DFT results

VRh5Zn4 in P4/mmm / r²SCAN / C11: 249 GPa / C12: 187 GPa / C13: 177 GPa / C33: 261 GPa / C44: 108 GPa / C66: 115 GPa